First-principles data

According to r²SCAN, BiCuO4 (Cmmm) (+1% biaxial strain in the (001) plane) has a lowest zone-center optical phonon frequency (negative if imaginary) of 127.4 cm-1.